Calculated properties

Task: estimate the PET-OMat-S (machine-learned potential) result for LiScMn₂O₄ in Pmmm, #47.
Answer: mean atomic volume 11.1 Å³ per atom

Q: What does PBEsol give for Fe₂PtNi₅ in Pmm2, #25 (uniaxially strained by +2% along [001])?
A: The theoretical energy band gap is 0.00 eV.

Task: estimate the PBE result for SiZr₅N₆ in C2/m, #12.
Answer: ΔEf -1.38 eV atom⁻¹

Q: What does PET-OMat-S (machine-learned potential) give for VW₂Si₆ in C2/m, #12?
A: The mean atomic volume is 13.4 Å³ per atom.